Simulation summary

AsIn7N2P4 [#160]
functional: HSE06 hybrid DFT
E_form: 0.0 eV/atom